a free-standing (110) film of 8 cation layers cut from polar orthorhombic (Pca21) Hf0.5Zr0.5O2 (polar axis c, Hf and Zr in alternate planes, with 3 × (O replaced by NH) on each face per 37 Å² cell) was studied in r2SCAN+rVV10 (remark: not checked against measurements), where its ECoN in cation layer 1 from the surface (mean of both sides) equals 5.3, its ECoN in cation layer 2 from the surface (mean of both sides) equals 6.0, its ECoN in cation layer 3 from the surface (mean of both sides) equals 6.8 and its ECoN in cation layer 4 from the surface (mean of both sides) equals 6.6.
a Pca2_1 HfO2 (001) slab in vacuum (3 cation layers) (polar axis: c, adsorbates: none) was studied in r2SCAN+rVV10 (remark: not checked against measurements; it may have no barrier to the lower form; only metastable), where its effective coordination number (ECN) in cation layer 1, counting from the positively polarised face equals 4.7, its effective coordination number (ECN) in cation layer 2, counting from the positively polarised face equals 6.1 and its effective coordination number (ECN) in cation layer 3, counting from the positively polarised face equals 5.1.
a Pca2_1 ZrO2 (111) slab in vacuum (5 cation layers) (polar along c, each face carrying 2 H2O per 46 Å² surface cell) was studied in r2SCAN+rVV10 (remark: not checked against measurements; it may have no barrier to the lower form; only metastable), where its effective coordination number (ECN) in cation layer 1, counting from the positively polarised face equals 5.9, its effective coordination number (ECN) in cation layer 2, counting from the positively polarised face equals 6.3, its effective coordination number (ECN) in cation layer 3, counting from the positively polarised face equals 6.4, its effective coordination number (ECN) in cation layer 4, counting from the positively polarised face equals 6.5 and its effective coordination number (ECN) in cation layer 5, counting from the positively polarised face equals 6.3.